Relaxed structures from a DFT study of an ordered monolayer of the phosphonic acid C11H26NO3P (R-PO(OH)2 → RPO3H* + ½ H2, R = 11-aminoundecyl) on bare TiN(100)

They can include metastable forms, forms that only their symmetry keeps from distorting, and reference structures, such as a clean host or a free molecule. Many lattices were held, and may come from another functional. Learned potentials proposed many of the starting structures, and made any amorphous part.

A slab (22 C, 50 H, 30 N, 6 O, 2 P and 28 Ti atoms), relaxed in rev-vdW-DF2 with the first 28 atoms held:
138
Lattice="-5.7992 7.4561 0 -5.7992 -3.3138 0 0 0 42" pbc="T T F"
Ti -6.214 -1.243 1
N -4.142 -0.829 1
Ti -2.071 -0.414 1
N 0 0 1
N -6.628 0.828 1
Ti -4.557 1.243 1
N -2.485 1.657 1
N -9.113 2.485 1
Ti -7.042 2.9 1
N -4.971 3.314 1
Ti -2.9 3.728 1
Ti -9.527 4.556 1
N -7.456 4.971 1
Ti -5.385 5.385 1
N -6.214 -1.243 3.112
Ti -4.142 -0.829 3.112
N -2.071 -0.414 3.112
Ti 0 0 3.112
Ti -6.628 0.828 3.112
N -4.557 1.243 3.112
Ti -2.485 1.657 3.112
Ti -9.113 2.485 3.112
N -7.042 2.9 3.112
Ti -4.971 3.314 3.112
N -2.9 3.728 3.112
N -9.527 4.557 3.112
Ti -7.456 4.971 3.112
N -5.385 5.385 3.112
Ti -6.232 -1.269 5.231
N -4.144 -0.827 5.246
Ti -2.05 -0.414 5.227
N -6.625 0.828 5.242
Ti -4.538 1.257 5.227
N -9.112 2.484 5.244
Ti -7.024 2.922 5.229
Ti -2.915 3.712 5.217
Ti -9.529 4.555 5.225
Ti -5.406 5.388 5.235
N -2.484 1.652 5.255
N -4.971 3.318 5.254
N -11.592 4.14 5.274
N -7.463 4.972 5.262
Ti -4.152 -0.834 7.231
Ti -6.628 0.833 7.225
Ti -9.103 2.494 7.233
N -2.091 -0.402 7.308
N -8.68 0.427 7.299
N -4.57 1.227 7.347
Ti -4.966 3.31 7.346
N -9.533 4.554 7.347
N -5.366 5.376 7.321
Ti -5.797 -3.312 7.431
N -6.207 -1.233 7.377
Ti -2.48 1.65 7.361
N -7.041 2.887 7.374
Ti -7.462 4.962 7.395
O -7.464 5.173 9.395
O -2.621 1.765 9.481
O -4.661 3.36 9.485
O -5.906 7.24 9.463
P -3.367 2.894 10.165
P -6.609 6.123 10.249
O -8.233 0.907 10.27
H -5.224 4.497 10.415
H -7.347 0.739 10.652
O -5.55 5.235 11.035
H -3.549 -1.872 11.072
H -2.217 0.309 11.088
H -4.857 0.665 11.31
C -1.84 -0.622 11.537
H -5.903 2.074 11.636
C -3.794 2.478 11.871
C -3.004 -1.524 11.97
C -5 1.534 11.983
H -2.906 2.028 12.347
H -10.141 3.511 12.324
H -7.739 4.06 12.296
H -1.186 -0.353 12.386
H -4.002 3.429 12.393
H -3.713 -0.909 12.547
H -6.2 -0.766 12.759
C -8.438 4.727 12.836
C -9.699 3.961 13.229
H -7.294 0.488 13.382
C -5.199 1.037 13.417
C -6.315 0.001 13.553
H -10.447 4.683 13.616
H -5.381 4.943 13.744
H -7.903 5.075 13.742
H -4.251 0.598 13.778
H -8.751 2.139 13.931
H -5.403 1.898 14.08
H -1.614 0.87 14.258
C -9.498 2.878 14.286
C -5.003 5.475 14.638
C -6.321 -0.699 14.915
H -5.773 6.237 14.878
H -2.632 2.137 14.963
H -5.354 -1.22 15.053
C -1.664 1.613 15.08
H -6.531 3.232 15.242
H -9.067 3.328 15.201
H -4.089 3.764 15.608
H -2.667 -0.892 15.692
H -6.376 0.059 15.719
C -4.88 4.511 15.815
C -6.186 3.787 16.135
H -6.977 4.534 16.34
H -3.741 0.315 16.418
C -1.651 0.877 16.42
C -2.755 -0.174 16.533
H -0.667 0.384 16.55
H -7.616 1.439 16.667
H -4.543 5.068 16.71
H -9.45 4.697 17.105
H -1.762 1.613 17.24
H -5.235 2.128 17.15
C -6.079 2.826 17.319
C -7.364 2.038 17.561
H -8.212 2.733 17.703
H -4.793 -1.593 17.791
C -3.791 -2.041 17.935
C -2.727 -0.945 17.854
H -7.526 6.051 17.985
H -5.813 3.398 18.23
H -6.447 0.403 18.64
H -2.858 -0.233 18.692
C -7.29 1.109 18.767
N -8.532 0.331 18.881
H -3.536 4.283 18.888
H -5.618 7.119 18.916
N -10.485 3.502 19.215
C -9.567 4.654 19.256
H -8.547 4.267 19.439
H -7.06 1.716 19.671
H -2.758 3.114 19.754
H -3.992 -2.092 20.081
H -10.597 3.097 20.148
